Q: What does r2SCAN give for La2IrCu in P4/mmm?
A: The intensity reflection coefficient at 450 nm is 52 %, the intensity reflection coefficient at 550 nm is 56 %, the intensity reflection coefficient at 633 nm is 49 % and the intensity reflection coefficient at 650 nm is 47 %.

Q: What does r2SCAN give for Cu2SbTe in P-6m2?
A: The intensity reflection coefficient at 450 nm is 57 %, the intensity reflection coefficient at 550 nm is 72 %, the intensity reflection coefficient at 633 nm is 76 % and the intensity reflection coefficient at 650 nm is 76 %.

Task: estimate the r2SCAN result for Ca2Pt6Sb in C2/m.
Answer: intensity reflection coefficient at 450 nm 52 %, intensity reflection coefficient at 550 nm 54 %, intensity reflection coefficient at 633 nm 60 % and intensity reflection coefficient at 650 nm 61 %

Task: estimate the r2SCAN result for La2RhGe2 in C2/m.
Answer: intensity reflection coefficient at 450 nm 47 %, intensity reflection coefficient at 550 nm 48 %, intensity reflection coefficient at 633 nm 45 % and intensity reflection coefficient at 650 nm 46 %

Q: What does r2SCAN give for CaPd6Bi2 in P-3m1?
A: The intensity reflection coefficient at 450 nm is 48 %, the intensity reflection coefficient at 550 nm is 52 %, the intensity reflection coefficient at 633 nm is 60 % and the intensity reflection coefficient at 650 nm is 60 %.

Task: estimate the r2SCAN result for Ag8Sn3 in C2/m.
Answer: intensity reflection coefficient at 450 nm 65 %, intensity reflection coefficient at 550 nm 70 %, intensity reflection coefficient at 633 nm 73 % and intensity reflection coefficient at 650 nm 73 %

Q: What does r2SCAN give for Ti3Cu3Ga2 in Pmmm?
A: The intensity reflection coefficient at 450 nm is 44 %, the intensity reflection coefficient at 550 nm is 50 %, the intensity reflection coefficient at 633 nm is 52 % and the intensity reflection coefficient at 650 nm is 52 %.

Task: estimate the r2SCAN result for MgSc2S3 in P-3m1.
Answer: intensity reflection coefficient at 450 nm 25 %, intensity reflection coefficient at 550 nm 48 %, intensity reflection coefficient at 633 nm 45 % and intensity reflection coefficient at 650 nm 44 %

Task: estimate the r2SCAN result for BaCa2Zn in P4/mmm.
Answer: intensity reflection coefficient at 450 nm 58 %, intensity reflection coefficient at 550 nm 62 %, intensity reflection coefficient at 633 nm 57 % and intensity reflection coefficient at 650 nm 58 %

Q: What does r2SCAN give for ZrRu2 in P63/mmc?
A: The intensity reflection coefficient at 450 nm is 62 %, the intensity reflection coefficient at 550 nm is 66 %, the intensity reflection coefficient at 633 nm is 68 % and the intensity reflection coefficient at 650 nm is 68 %.

Q: What does r2SCAN give for CaMg2Au4 in I4/mmm?
A: The intensity reflection coefficient at 450 nm is 66 %, the intensity reflection coefficient at 550 nm is 70 %, the intensity reflection coefficient at 633 nm is 58 % and the intensity reflection coefficient at 650 nm is 58 %.

Task: estimate the r2SCAN result for AgAuSe2 in P21/c.
Answer: intensity reflection coefficient at 450 nm 37 %, intensity reflection coefficient at 550 nm 45 %, intensity reflection coefficient at 633 nm 48 % and intensity reflection coefficient at 650 nm 49 %

Task: estimate the r2SCAN result for Pt6CdSn in P4/mmm.
Answer: intensity reflection coefficient at 450 nm 58 %, intensity reflection coefficient at 550 nm 67 %, intensity reflection coefficient at 633 nm 68 % and intensity reflection coefficient at 650 nm 67 %

Task: estimate the r2SCAN+rVV10 result for In3SnBi2 in C2/c.
Answer: intensity reflection coefficient at 450 nm 78 %, intensity reflection coefficient at 550 nm 76 %, intensity reflection coefficient at 633 nm 76 % and intensity reflection coefficient at 650 nm 76 %

Q: What does r2SCAN give for Sc2MgZn5 in Amm2?
A: The intensity reflection coefficient at 450 nm is 52 %, the intensity reflection coefficient at 550 nm is 54 %, the intensity reflection coefficient at 633 nm is 60 % and the intensity reflection coefficient at 650 nm is 61 %.

Task: estimate the r2SCAN result for BaMgAg2 in R-3m.
Answer: intensity reflection coefficient at 450 nm 53 %, intensity reflection coefficient at 550 nm 66 %, intensity reflection coefficient at 633 nm 70 % and intensity reflection coefficient at 650 nm 70 %

Task: estimate the r2SCAN result for CaAg2Sn2 in C2/m.
Answer: intensity reflection coefficient at 450 nm 49 %, intensity reflection coefficient at 550 nm 44 %, intensity reflection coefficient at 633 nm 42 % and intensity reflection coefficient at 650 nm 41 %

Q: What does r2SCAN give for LaBeH5 in Imm2?
A: The intensity reflection coefficient at 450 nm is 24 %, the intensity reflection coefficient at 550 nm is 23 %, the intensity reflection coefficient at 633 nm is 22 % and the intensity reflection coefficient at 650 nm is 22 %.

Q: What does r2SCAN give for SrRu4Ge6 in I-42m?
A: The intensity reflection coefficient at 450 nm is 46 %, the intensity reflection coefficient at 550 nm is 46 %, the intensity reflection coefficient at 633 nm is 41 % and the intensity reflection coefficient at 650 nm is 41 %.

Task: estimate the r2SCAN result for Rh5PdGa4 in P4/mmm.
Answer: intensity reflection coefficient at 450 nm 50 %, intensity reflection coefficient at 550 nm 53 %, intensity reflection coefficient at 633 nm 55 % and intensity reflection coefficient at 650 nm 56 %

Task: estimate the r2SCAN result for CoMnN2 in I-42d.
Answer: intensity reflection coefficient at 450 nm 51 %, intensity reflection coefficient at 550 nm 51 %, intensity reflection coefficient at 633 nm 53 % and intensity reflection coefficient at 650 nm 54 %

Task: estimate the r2SCAN result for Ni2TiIn in P4/mmm.
Answer: intensity reflection coefficient at 450 nm 51 %, intensity reflection coefficient at 550 nm 47 %, intensity reflection coefficient at 633 nm 49 % and intensity reflection coefficient at 650 nm 48 %

Q: What does r2SCAN give for ScNiRuIn in F-43m?
A: The intensity reflection coefficient at 450 nm is 50 %, the intensity reflection coefficient at 550 nm is 46 %, the intensity reflection coefficient at 633 nm is 47 % and the intensity reflection coefficient at 650 nm is 48 %.

Task: estimate the r2SCAN result for Y4NiGe8 in Pmm2.
Answer: intensity reflection coefficient at 450 nm 48 %, intensity reflection coefficient at 550 nm 49 %, intensity reflection coefficient at 633 nm 51 % and intensity reflection coefficient at 650 nm 51 %